Simulation summary

* reconstructed, unterminated monoclinic HfO2 (001), one impact of a neutral 25 eV Ar atom, normal impact, aimed 0.1 Å from the top Hf atom, perpendicular distances of the path 1.72 Å to O level with the top and 0.10 Å to Hf 0.9 Å below the top, slab temperature 0 K, depth zero at the host's highest atom, positive into the slab, negative above: r2SCAN molecular dynamics (remark: one trajectory, not a mean) projectile depth d(t = 39.9 fs) -0.95 Å, projectile depth d(t = 48.6 fs) -1.52 Å, projectile depth d(t = 57.1 fs) -2.08 Å, projectile depth d(t = 65.6 fs) -2.64 Å
* low-cristobalite SiO2(101) covered with OCH3 at an areal density of 4.9 nm⁻², C atom (in C6H6N; bonded to H and 2 C; one of 5 alike) of reacted aniline (split into C7H9N (with CH3 from the slab, with no bond to the surface) and H (on O)), surface coverage 0.61 nm⁻²: HSE06 ΔSCF on r2SCAN+rVV10 geometries (remark: its lab check passed, but had no case like this; other products may be lower) BE(C 1s) relative to E_vac of the surface prior to adsorption (single-line experimental calibration) 289.14 eV